antipolar orthorhombic (Pbca) Hf₀.₂₅Zr₀.₇₅O₂ doped with 6.25 cat.% Gd, charge-compensated by oxygen vacancies on 1.56% of the O sites, zero external stress, random alloy modelled by one Zr₂₃Hf₇Gd₂O₆₃ SQS
functional: r2SCAN+rVV10
mean q_B(Gd): 2.19 e
mean q_B(Zr): 2.69 e
mean q_B(Hf): 2.72 e
mean q_B(O): -1.35 e